Calculated properties

Zr impurity at the fcc-Cu Σ13(510)[001] STGB, one solute atom per 0.98 nm² / RPBE (remark: the same calculation in r2SCAN missed its lab check) / E_seg at the most favorable segregation site, relative to a substitutional site in bulk Cu (negative if bound) -1.50 eV